First-principles data

Compound  Symmetry  System  Theory  Remark  Result  measured
stibioclaudetite (SbAsO$_{3}$)  -  Pb$_\text{Sb}$, 1 in 8  HSE06+D3(BJ)  -  calculated maximum gap around the Fermi energy 2.968 eV; calculated electronic gap between occupied and empty levels 1.111 eV; net spin magnetisation per cell 1 μ_B; maximum local spin moment 0.166 μ_B  -
rhombohedral AlGa$_{7}$AsSb$_{7}$  R3m, no. 160  -  M11  -  calculated maximum gap around the Fermi energy 3.812 eV; calculated electronic gap between occupied and empty levels 3.812 eV  -
chalcopyrite-type ZnSiP$_{2}$  -  Pt$_\text{Zn}$, 25% Pt  WC  -  calculated maximum gap around the Fermi energy 0.631 eV; calculated electronic gap between occupied and empty levels 0.000 eV  undoped ZnSiP2 (chalcopyrite, I-42d): band gap = 2.1 eV
rhombohedral FeLa$_{2}$LiO$_{6}$  R$\bar{3}$, no. 148  -  B1WC  not the ground state  calculated maximum gap around the Fermi energy 2.138 eV; calculated electronic gap between occupied and empty levels 2.138 eV; maximum local spin moment 2.553 μ_B  -